{"compound": "LaY9In2", "space_group": "P4/mmm", "method": "r2SCAN", "volume [Å³ per atom]": 30.9}
{"compound": "Sr3La(CN2)2F5", "space_group": "Cm", "method": "r2SCAN shifted to the HSE06 gap", "onset of direct absorption at 1 per μm [eV]": 5.68, "calculated onset above band gap [eV]": 0.20, "onset of direct absorption at 10 per μm [eV]": 5.83, "direct absorption at 589 nm [per μm]": 0.00, "efficiency of an ideal solar cell 0.5 μm thick by direct absorption [%]": 0.0}
{"compound": "Bi2ScGaO6", "space_group": "P21/c", "method": "HSE06", "calculated band gap [eV]": 3.93}
{"compound": "AgCd2(PO4)2", "space_group": "P-1", "method": "HSE06", "calculated least direct gap [eV]": 2.27}
{"compound": "Y6SnP3S2", "space_group": "C2/m", "method": "r2SCAN", "elastic constant (C44) [GPa]": 82.4, "elastic constant (C55) [GPa]": 49.4, "elastic constant (C66) [GPa]": 43.0, "elastic constant (C15) [GPa]": 19.0, "elastic constant (C25) [GPa]": -11.0, "elastic constant (C35) [GPa]": -5.7}
{"compound": "Ca3Pd2Sb4", "space_group": "C2/m", "method": "r2SCAN+rVV10", "absorption of a small sphere in water (400 to 700 nm) [μm²/μm³]": 16, "absorption of a small sphere in water (700 to 1350 nm) [μm²/μm³]": 5.7}
{"compound": "CsKPtSe2", "space_group": "Imm2", "method": "r2SCAN+rVV10", "calculated band gap [eV]": 1.24}
{"compound": "CsRe(PO4)2", "space_group": "P-3", "method": "r2SCAN shifted to the HSE06 gap", "refractive index at long wavelengths": 1.87, "electronic permittivity": 3.51, "refractive index at 589 nm": 1.58, "birefringence at long wavelengths": 0.104, "birefringence at 589 nm": 1.121, "onset of direct absorption at 1 per μm [eV]": 1.75}
{"compound": "ordered Ba0.5Sr0.5Zn2", "space_group": "Imm2", "method": "r2SCAN", "volume [Å³ per atom]": 24.6}
{"compound": "Mn3Ru4Ga", "space_group": "Pmmm", "method": "r2SCAN", "electrons per atom (filled shells, Ga 4p)": 2.3, "band centre from the Fermi level (filled shells, Ga 4p) [eV]": -3.71}
{"compound": "Rb4LaAc3S8", "space_group": "R-3m", "method": "HSE06", "calculated band gap [eV]": 3.65}
{"compound": "Hf6TaSn", "space_group": "Pm-3", "method": "r2SCAN", "nearest neighbours (Hf–Hf) [Å]": 2.72, "nearest neighbours (Hf–Ta) [Å]": 3.10, "nearest neighbours (Hf–Sn) [Å]": 3.12}
{"compound": "NaSrRuO4", "space_group": "I4mm", "method": "r2SCAN shifted to the HSE06 gap", "refractive index at 589 nm (across c)": 2.92, "refractive index at 589 nm (along c)": 2.57}
{"compound": "TlAgMnCl5", "space_group": "P-1", "method": "HSE06", "calculated band gap [eV]": 0.61}
{"compound": "Hf2Pt2GaSb", "space_group": "I-42d", "method": "r2SCAN", "electron mass (in the ab plane) [m_e]": 0.76, "electron mass (along c) [m_e]": 1.1}
{"compound": "Y2MnIr2", "space_group": "Immm", "method": "r2SCAN", "nearest neighbours (Mn–Ir) [Å]": 2.62, "nearest neighbours (Y–Ir) [Å]": 2.92}